Simulation summary

Compound & Case & Theory & Remark & Quadrupole coupling eQVzz/h of ¹⁷O [MHz] \\
\hline
m-hafnium oxide & tin–tungsten defect pair (Sn_{Hf}–W_{Hf}), charge -2, spin 1, about C1 symmetry, nucleus: O with 1 W at 1.99 Å, 1 Hf at 2.04 Å and 1 Sn at 2.28 Å, 1.99 Å from the atom with the most spin & PBEsol on HSE06 geometries & the sign means little, as η is near 1 & -1.99 \\